{"compound": "a free-standing (100) film of 6 cation layers cut from polar orthorhombic (Pca21) HfO2", "system": "polar axis c, 1×2 cell, bare, doped with 2 Sc for Hf and 1 O vacancy per 51 Å² cell, dopants in the second cation layer", "method": "PBEsol on r2SCAN+rVV10 geometries", "remark": "the same calculation in r2SCAN+rVV10 missed its lab check; the doped film is only metastable with the dopants in the middle; includes a rearrangement of a face with the dopants in the middle", "E_seg (vs. film center, < 0 favorable) [eV per Sc]": -0.133}
{"compound": "an extra Nb atom in hydrogenated amorphous silicon nitride (SiN:H) with 20% H", "system": "charge +2, mean over cells' lowest sites", "method": "r²SCAN", "remark": "the glass is a bond-switching model", "Bader effective charge of Nb, positive for electron loss [e]": 2.02, "total spin moment of the cell [Bohr magnetons]": 1}
{"compound": "initially bare Ge(100), with buckled dimers (p(2×2)), then modified (added F: 9.4 per nm²)", "system": "recoil ejection of GeF from the surface, kick along the outward normal to the group GeF as a whole, which has 2 Ge-Ge and 2 Ge-F bonds to the surface and whose Ge lies 1.73 Å below the highest atom, 1.28 nm² cell at 0 K", "method": "RPBE on r2SCAN geometries", "remark": "the same calculation in r2SCAN missed its lab check on differences between elements' cohesive energies; may be of another electronic state than r2SCAN's", "energy required to fully detach neutral GeF without re-optimisation of either fragment [eV]": 3.87}
{"compound": "SiO2 on fully strained Si0.5Ge0.5(001) (a∥ = a_Si)", "system": "Si dangling bond (backed by two Si and one Ge, a centre of the Pb family) near the interface, 0.9 Å into the Si0.5Ge0.5 from interface 1, total charge -1, reaction: Si-H + H in a bond of the channel → bare Si + H2", "method": "r2SCAN + harmonic transition-state theory", "remark": "one path at one site in one model; the bonds that change differ from those named; only H's modes are counted; no tunnelling; the same calculation in HSE06 missed its lab check", "forward-rate isotope ratio, H over D, at T = 125 °C": 2.8, "forward-rate isotope ratio, H over D, at T = 400 °C": 2.0}
{"compound": "Si vacancy decorated with 3 H atoms near the interface of Si4O5N2 on Si(001)", "system": "1.0 Å deep in Si, measured from interface 1", "method": "HSE", "remark": "one site in one model; not checked against measurements", "energy change on passivation, with atoms exchanged with H2 molecules and the Fermi level at the centre of the silicon band gap (negative if energy is released) [eV]": -1.82}
{"compound": "gaseous Co(thf)", "system": "name: (tetrahydrofuran)cobalt", "method": "ωB97M-V//ωB97X-D3(BJ)", "remark": "not checked against measurements", "adiabatic IP [eV]": 5.67}
{"compound": "Sb2Te3", "system": "recoiling Sb atom, tetradymite structure, bonded to 6 Te, 140-atom cell at 0 K, at r2SCAN+rVV10's lattice, kicked about 3° off the line of one of its bonds, away from that neighbour, 3° from pointing at a bonded neighbour, 127° from the c axis, on a line that passes 0.2 Å from the Te atom 3.2 Å ahead, one trajectory after a recoil of 22.6 eV", "method": "HSE06 on r2SCAN geometries", "remark": "not checked against measurements", "stored defect energy after relaxation [eV]": 2.67}
{"compound": "amorphous In-Ga-Zn oxide (In:Ga:Zn = 1:3:2)", "system": "36 Ga atoms, defect-free, quenched sample 8", "method": "LAK on r2SCAN geometries", "remark": "such values missed their lab check; a learned potential made the glass", "all-site mean magnitude of C_Q (eQV_zz/h) for ⁷¹Ga [MHz]": 16.2, "average magnitude of C_Q(⁷¹Ga) for the 29 Ga atoms bonded to 4 O [MHz]": 17.0, "average magnitude of C_Q(⁷¹Ga) for the 7 Ga atoms bonded to 5 O [MHz]": 12.9}
{"compound": "hydroxylated m-ZrO2(-111) (2.3 terminal OH, 2.3 bridging OH and 2.3 H2O per nm²)", "system": "reaction O-H* + Sn(NMe2)4 → O-Sn(NMe2)3* + HNMe2 (first ligand exchange), A = 1.33 nm² per surface cell", "method": "r2SCAN+rVV10", "remark": "not checked against measurements", "precursor-state adsorption energy before reaction (negative = bound) [eV]": -1.39, "energy of the separated products relative to the separated reactants [eV]": -0.36, "E_rxn at the most stable site found (separated products vs. separated reactants) [eV]": -1.65, "reaction energy to the adsorbed product state, referenced to the separated reactants, before desorption [eV]": -1.42, "desorption energy E_des (gaseous product) [eV]": 1.07}
{"compound": "amorphous oxide with a metal composition of In:Ga:Zn = 2:1:2", "system": "In atom (bonded to 4 O; to 5 O without the defect; 3.42 Å from the defect) at interstitial H (charge +1; as a hydroxyl; nearest metals Zn at 2.5 Å, Zn at 2.6 Å, In at 2.8 Å, In at 2.8 Å and In at 3.2 Å)", "method": "HSE06 on r2SCAN geometries", "remark": "such values missed their lab check, which had only other elements; a learned potential made the glass; includes a lasting rearrangement of the glass", "¹¹⁵In NQCC (C_Q) [MHz]": 230}
{"compound": "elementary step SiHCl3(ads) → SiHCl2(ads) + Cl(ads) on Ni-terminated δ-Ni2Si(100) (cell axes b < a < c) at Ni precoverage of 22.9 nm⁻²", "system": "in-plane cell area 1.05 nm²", "method": "harmonic transition-state theory on rev-vdW-DF2", "remark": "this method missed its lab check on clean surfaces' barriers; the saddle is mainly another motion than the bond's breaking", "log10 of the reverse rate coefficient in s⁻¹ per surface site at 300 °C, for unit coverages of the reacting species": -9.3, "log10 of the probability of reaction per surface impingement from the gas at 300 °C": 0.0}
{"compound": "clean rutile TiO2(110)", "system": "ordered monolayer of the carboxylic acid C7H6O2 (R-COOH → RCOO* + H*, R = phenyl, H* on a surface anion), 5.23 molecules/nm², 2 per cell", "method": "rev-vdW-DF2", "remark": "sensitive to the slab's thickness; not every molecule is bonded to the surface; protons moved, so the layer isn't quite the equation's product", "average number of bonds to the surface [per molecule]": 1, "mean O_ads–Ti_surf bond length [angstrom]": 2.06}
{"compound": "amorphous Ga-Zn mixed oxide with a molar Ga-to-Zn ratio of 1:2", "system": "O atom (bonded to 4 Zn; to 1 Ga and 3 Zn without the defect; 2.68 Å from the defect) at an O vacancy (charge +2; the missing O was bonded to 1 Ga and 2 Zn; nearest metals Zn at 1.7 Å, Ga at 2.6 Å, Zn at 3.1 Å, Zn at 3.2 Å and Ga at 3.3 Å)", "method": "r²SCAN", "remark": "not checked against measurements; a learned potential made the glass; without the cell's charged background, about 0.2 eV higher per unit of positive charge; with the core hole its sign may differ", "initial-state ΔBE(O 1s) vs. the O mean in the defect-free film [eV]": -0.73, "initial-state O 1s core-level binding energy shift relative to the same atom in the defect-free structure [eV]": -0.38}
{"compound": "tungstic oxide (WO3)", "space_group": "P21/c", "system": "N dopant on an O site, 4e Wyckoff site, 2 W neighbours, mean distance 1.97 Å", "method": "HSE", "remark": "the host's gap is unsure; not checked against measurements", "(-/5+) transition level above the valence band [eV]": 1.93, "(-/5+) transition level below the conduction band [eV]": 1.23}
{"compound": "the aqueous cleavage of the Si-H bond of Si(OH)3-H by NH2O⁻", "system": "3 further explicit waters, etchant at 1 mol/L, associative path", "method": "ωB97M-V/SMD//B3LYP-D4", "remark": "this method missed its lab check", "G(reactant complex) − G(separated reactants) at 25 °C [kJ mol⁻¹]": -28.4, "ΔG_TS1 relative to the sum of the isolated reactants (Si–O bond making, T = 25 °C) [kJ mol⁻¹]": 10.6, "ΔG(INT1, adduct) at 25 °C relative to separated reactants [kJ mol⁻¹]": -3.3, "Gibbs energy at 25 °C of the second transition state, where the silicon–hydrogen bond breaks, referenced to infinitely separated reactants [kJ mol⁻¹]": 36.6, "second-intermediate free energy referenced to the free reactants (bond broken, entering group bonded to the centre, 25 °C) [kJ mol⁻¹]": 10.9, "relative free energy of the product complex (PC) at 25 °C, with the sum of the isolated reactants set to zero [kJ mol⁻¹]": -97.9}
{"compound": "CHC(O)CC(CH)O* → CHC(O)CCO* + CH* on Ir(100)", "method": "non-spin-polarized r2SCAN+rVV10//rev-vdW-DF2 in VASP", "remark": "the same calculation in rev-vdW-DF2 missed its lab check; these minima needn't be the lowest", "activation barrier of the forward step, referenced to the local minimum just before the saddle point [eV]": 0.833, "ETS − E(local minimum just after the TS) [eV]": 1.047}
{"compound": "amorphous GeSe", "system": "reaction Ge-Se + HF → Ge-F + H-Se of one molecule with one Ge-Se bond, at one 2.37 Å bond picked as typical, with the attacked Ge bonded to 2 Se and 2 Ge, and the leaving Se to 2 Ge at an angle of 107° to the bond", "method": "r2SCAN+rVV10", "remark": "a learned potential made the glass", "zero-point energy correction to the transition-state energy relative to the free gas and the empty glass [eV]": -0.03, "ZPE correction to the reaction energy (from the gas-phase molecule and pristine glass) [eV]": 0.01}
{"compound": "wurtzite gallium(III) nitride", "space_group": "P63mc", "system": "complex formed by a Fe dopant on a Ga site and an Al dopant on a Ga site, spin magnetic moments of 5 and 4 μB in charge states 0 and -1, respectively", "method": "DD-r2SCAN + one-dimensional multiphonon theory with HSE06 coupling", "remark": "such values missed their lab check badly, and real capture can be far faster", "direct multiphonon electron capture cross-section at 300 K, charge state 0 [cm²]": 3.9e-17}
{"compound": "θ-aluminium oxide", "space_group": "C2/m", "system": "diffusion of interstitial Ar, path: the lowest for long-range travel along one line, charge 0", "method": "HSE", "remark": "not checked against measurements", "lowest principal component of the activation elastic dipole tensor, transition state minus the orientation average of the ground state (positive if the crystal expands) [eV]": -5.8, "middle principal value of the elastic dipole difference between the transition state and the orientational average of the ground state, positive for expansion [eV]": -0.2, "largest principal value of the saddle-point elastic dipole tensor relative to the orientationally averaged ground-state dipole tensor (positive for lattice expansion) [eV]": 7.2}
{"compound": "a single Hf adatom at an A step (with a square microfacet) of Cu(111)", "method": "RPBE", "remark": "the adatom is metastable, as it's lower once it enters or rearranges the surface", "step-foot site energy referenced to the terrace [eV]": -0.975}
{"compound": "ceria (cerium(IV) oxide)", "system": "Li dopant on a Ce site", "method": "r²SCAN", "minimum Li–O interatomic distance in charge state +1 [angstrom]": 1.98, "Li displacement from the ideal lattice site, charge state +1 [angstrom]": 0.73, "minimum Li–O interatomic distance in charge state 0 [angstrom]": 1.99, "Li displacement from the ideal lattice site, charge state 0 [angstrom]": 0.56, "minimum Li–O interatomic distance in charge state -3 [angstrom]": 2.42, "Li displacement from the ideal lattice site, charge state -3 [angstrom]": 0.04}
{"compound": "monoclinic hafnium dioxide", "system": "complex formed by a Sn dopant on a Hf site and an In dopant on a Hf site, charge 0, spin 1/2, about C1 symmetry, nucleus: Hf with 7 O at 2.03 to 2.21 Å, 2.14 Å from the atom with the most spin", "method": "HSE", "remark": "a lower, rearranged state exists", "local spin population from Voronoi analysis [electrons]": -0.013, "PAW-sphere s spin population of the atom [electrons]": -0.001, "integrated p spin density inside the atomic PAW sphere [electrons]": -0.001, "integrated d spin density inside the atomic PAW sphere [electrons]": -0.014}
{"compound": "low-cristobalite SiO2 (101) facet terminated by single silanols at 4.9/nm²", "system": "surface O atom (bonded to Si, and to Sb of the adsorbate; 0.4 Å below the adsorbate-free surface's top heavy atom) beside the adsorbed product of the step O-H* + Sb(NMe2)3 → O-Sb(NMe2)2* + HNMe2, areal coverage of 0.61 per square nanometer", "method": "r2SCAN+rVV10", "remark": "the product may have lower forms", "interatomic distance between bonded O and Si atoms [angstrom]": 1.61, "length of the O-Sb bond to the adsorbed species [angstrom]": 1.97}
{"compound": "amorphous In-Zn mixed oxide with a molar In-to-Zn ratio of 2:1", "system": "O atom (bonded to 1 In and 3 Zn at 2.00 to 2.18 Å), melt-quench model no. 8, without defects", "method": "r2SCAN with semicore states", "remark": "such values missed their lab check; a learned potential made the glass", "C_Q(¹⁷O) [MHz]": 2.44}
{"compound": "InP", "space_group": "F-43m", "system": "ordered alloy with Al on 1 of 8 In sites, neutral In7AlP8 cell of symmetry F-43m, in shear on (111) along [11-2], other stresses relaxed", "method": "r²SCAN", "d(In–P) of the most stretched bond at shear strain γ = 0% [angstrom]": 2.570, "d(In–P) of the most stretched bond at shear strain γ = 1.4% [angstrom]": 2.571, "d(In–P) of the most stretched bond at shear strain γ = 3.5% [angstrom]": 2.574, "d(In–P) of the most stretched bond at shear strain γ = 7% [angstrom]": 2.580, "d(In–P) of the most stretched bond at shear strain γ = 10.5% [angstrom]": 2.588, "d(In–P) of the most stretched bond at shear strain γ = 14% [angstrom]": 2.597}
{"compound": "clean (10-10) surface of In0.25Ga0.75N", "system": "reaction Ga(CH3)3(g) → Ga(CH3)2* + CH3* (dissociative adsorption; Ga(CH3)2 goes to the N atom and CH3 to the Ga atom) at two bonded surface atoms (bare Ga and bare N), A = 1.39 nm² per surface cell", "method": "r2SCAN+rVV10", "remark": "one random arrangement of the alloy; the saddle may be that of another motion", "Bader charge of the reacting N atom at the transition state [e]": -1.62, "Bader charge of the reacting C atom at the transition state [e]": -0.43}
{"compound": "the gas-phase dissociation AlMe2(iPr-amd) → AlMe(iPr-amd) + CH3", "system": "iPr-amd: N,N'-diisopropylacetamidinato", "method": "PBE0-D3(BJ)//ωB97X-D3(BJ)", "remark": "not checked against measurements", "bond dissociation energy D_0 [eV]": 3.53}
{"compound": "O vacancy near the SiO2/polar-Al0.25Ga0.75N interfaces", "system": "2.7 Å from the N-face Al0.25Ga0.75N (000-1) interface (interface 2) into the amorphous SiO2, bonded to 2 Si, EF at the Al0.25Ga0.75N VBM, O2-molecule reservoir", "method": "HISS", "remark": "one site in one model; not checked against measurements", "formation energy of the 0 charge state [eV]": 6.10}
{"compound": "*SiBrCH3 → *SiCH3 + *Br over Mo(110)", "method": "rev-vdW-DF2", "remark": "the saddle is mainly another motion than the bond's breaking", "Si–Br distance in the transition state, breaking bond [angstrom]": 2.29, "magnitude of the TS imaginary frequency with the slab atoms held fixed [cm⁻¹]": 15, "q_ads(TS), net Bader charge [e]": -0.41, "ZPVE correction to the forward barrier height [eV]": 0.00}
{"compound": "vacant S site near the amorphous SiO2/monolayer MoS2 interface", "system": "1.5 Å into the monolayer MoS2 from interface 2, total charge +1, reaction: H in the S vacancy → the vacancy + H on a nearby anion", "method": "r2SCAN+rVV10", "remark": "one path at one site in one model; may include a change elsewhere in the stack; only H's modes are counted; not checked against measurements", "forward-barrier shift from zero-point motion with hydrogen [eV]": 0.017, "zero-point vibrational energy (ZPVE) correction to the forward barrier height, deuterium case [eV]": 0.012, "ΔZPE of the reverse barrier with hydrogen [eV]": -0.108, "zero-point vibrational energy correction to the reverse activation barrier, deuterium isotope [eV]": -0.076, "ZPE(final state) − ZPE(initial state), H isotope [eV]": 0.125, "ZPE correction to ΔE_rxn with D in place of H [eV]": 0.088}
{"compound": "amorphous oxide with a metal composition of In:Ga:Zn = 1:2:1", "system": "Ga atom (with a share of the trapped electrons; neighbours O at 1.85, 1.90 and 1.93 Å; nearest metal Ga at 2.48 Å; 1.8 Å from the defect) at an O vacancy (charge 0; the missing O was bonded to 1 In and 2 Ga; nearest metals Ga at 1.5 Å, Ga at 1.8 Å, In at 2.9 Å, In at 2.9 Å and Zn at 3.2 Å)", "method": "LAK ΔSCF on r2SCAN geometries", "remark": "not checked against measurements; a learned potential made the glass", "Ga 2p binding energy relative to the average for gallium in the defect-free film [eV]": -0.47}
{"compound": "a-SiO_x with x = 1.5 (simulation cell: Si44O66)", "system": "reaction Si-Si + HCl → Si-Cl + H-Si of one molecule with one Si-Si bond, one site selected for a low-lying transition state, d(Si–Si) = 2.38 Å, attacked Si with 3 O and 1 Si neighbors, leaving Si with 2 O and 2 Si, ∠ at the latter = 108°, 108° and 115° from this bond", "method": "PBE0-D3(BJ) on r2SCAN+rVV10 geometries", "remark": "the glass is a bond-switching model", "calculated Γ-point band gap of the cell before the molecule is introduced [eV]": 4.65, "calculated reactant-state energy gap of the cell at the Gamma point (molecule alongside) [eV]": 4.64, "calculated Γ-point band gap of the product supercell [eV]": 4.62}